When AsH3 on clean Pd(111) (coverage 0.95 per nm², intact) is calculated with vdW-DF2 (remark: at best metastable, as a reacted form is lower in r2SCAN+rVV10), the shortest bond from adsorbate As to surface Pd is 2.48 Å.